Computed values

Fe1 Ge2 La1 Mn1 in I-4m2, no. 119, uniaxial strain ε = +3% along [110]
functional: DFT (PBEsol)
mean density of states in a window of roughly ±0.2 eV centred on EF: 1.160 states/eV per atom
spin polarization near the Fermi level: -7.23 %
maximum site-projected spin moment: 2.665 Bohr magnetons

Mo1 Si6 W2 in Fmmm, no. 69, uniaxial strain ε = +0.75% along [001]
functional: DFT (PBEsol)
remark: doubtful
mean density of states in a window of roughly ±0.2 eV centred on EF: 0.080 states/eV per atom

NbAl in P-6m2
functional: LAK
mean density of states in a window of roughly ±0.2 eV centred on EF: 0.527 states/eV per atom
mean carrier speed at the Fermi energy: 5.578 10⁵ m/s

ZrNi2 in Fd-3m
functional: DFT (PBE)
mean density of states in a window of roughly ±0.2 eV centred on EF: 1.036 states/eV per atom